Calculated properties

rhombohedral Re₂RuBa₄O₁₂ in R-3m by DFT-r2SCAN → hull distance 0.0 meV per atom, cohesive energy per atom 5.77 eV/atom, ρ 7.77 g/cm^3, formation energy per atom including spin-orbit coupling -2.419 eV/atom